Crystal	Space group	Functional	Result
BaSrV4N8	P-31m	DFT-HSE06	computed energy band gap 2.27 eV
AsPO5	P212121	r²SCAN+rVV10	bulk modulus B 120 GPa
Hf2Ge	I4/mcm	the Boltzmann equation for a metal (r²SCAN, scaled by Ziman's formula, with PBEsol's spin-orbit correction)	phonon contribution to the electrical resistivity at 77 K (Ziman formula) 4.12 μΩ cm
Li2Ag5Cd5	C2/m	DFT-r2SCAN	bulk resistivity at room temperature 6.3 μΩ cm